Simulation summary

1. silicon dioxide (1 1 0) surface (I-4), 18.8 Å film: optB88-vdW (remark: doubtful: it includes the strain energy of another functional's geometry) surface energy 1.8 J/m2; vs observed: SiO2 (phase not stated): mean surface energy = 0.287 J/m² (surface free energy in vacuo)
2. Co2GaAs (0 0 1) surface (P21), 4.7 Å film: DFT-PBE surface energy 1.1 J/m2
3. In3Al2As5 (Imm2), (100) surface, 4.2 Å film: PBE+D3 (remark: doubtful: it includes the strain energy of another functional's geometry) surface energy 0.6 J/m2
4. Li4Cl3Br (11-20) surface (R-3m), 7.4 Å film: DFT-PBEsol surface energy 0.4 J/m2
5. InAl2P3 (1 0 0) surface (Imm2), 8.0 Å film: DFT-PBE surface energy 0.8 J/m2
6. LiPS3 (1 1 0) surface (C2/m), 11.3 Å film: MACE-MPA-0 (machine-learned potential) surface energy 0.0 J/m2
7. Mo6C5 (1 1 0) surface (C2/m), 4.4 Å film: DFT-PBE surface energy 2.2 J/m2
8. CoNiAs2 (11-20) surface (P-3m1), 7.2 Å film: DFT-PBE surface energy 1.0 J/m2
9. Pb2CdS2Se (10-10) surface (P-3m1), 10.7 Å film: DFT (LDA) (remark: doubtful: it includes the strain energy of another functional's geometry) surface energy 0.6 J/m2
10. RuO2 (P42/mnm), (001) surface, 6.2 Å film: RPBE (remark: doubtful: it includes the strain energy of another functional's geometry) surface energy 1.4 J/m2
11. famatinite-type Cu3SbSe4 (1 0 0) surface, 11.3 Å film: DFT-r2SCAN (remark: doubtful: the cell's symmetry or starting geometry may have kept it from a lower structure) surface energy 0.8 J/m2
12. NiAl2 (0 0 1) surface (Immm), 16.0 Å film: DFT-PBE surface energy 1.6 J/m2
13. FeRh2Ni (11-20) surface (P-6m2), 3.9 Å film: DFT-PBEsol (remark: doubtful) surface energy 2.9 J/m2
14. Pb4S3Se (11-20) surface (R-3m), 6.3 Å film: DFT-PBE (remark: doubtful: it includes the strain energy of another functional's geometry) surface energy 0.5 J/m2
15. AgAl3 (11-20) surface (P-6m2), 4.3 Å film: DFT (LDA) (remark: doubtful: it includes the strain energy of another functional's geometry) surface energy 1.2 J/m2
16. rutile titania (1 1 0) surface, 12.9 Å film: DFT-PBE (remark: doubtful: it includes the strain energy of another functional's geometry) surface energy 0.3 J/m2; vs observed: TiO2 (rutile, P42/mnm): mean surface energy = 2.2 J/m² (calorimetry)
17. scandium orthoaluminate (11-20) surface (R3c), 10.2 Å film: DFT (LDA) (remark: doubtful: it includes the strain energy of another functional's geometry) surface energy 1.9 J/m2
18. AgCu2Sn (Pmn21), (100) surface, 6.7 Å film: DFT-PBEsol surface energy 1.0 J/m2
19. A-type scandium(III) oxide (0001) surface, 11.1 Å film: DFT-PBE (remark: doubtful: it includes the strain energy of another functional's geometry) surface energy 0.4 J/m2
20. WMoGe2Si2 (1 0 0) surface (C2/m), 12.1 Å film: PET-MAD-S 1.6 (machine-learned potential) surface energy 1.6 J/m2
21. α-PbO2-type stannic oxide (1 0 0) surface, 7.2 Å film: DFT-PBEsol surface energy 1.8 J/m2
22. YPb3 (1 1 1) surface (Pm-3m), 11.3 Å film: DFT (LDA) (remark: doubtful: it includes the strain energy of another functional's geometry) surface energy 0.6 J/m2
23. hafnium zirconate (1 0 0) surface (P21), 10.1 Å film: DFT-r2SCAN (remark: doubtful: it includes the strain energy of another functional's geometry) surface energy 2.0 J/m2
24. Ca2NH (P-3m1), (11-20) surface, 10.4 Å film: DFT-PBEsol surface energy 1.0 J/m2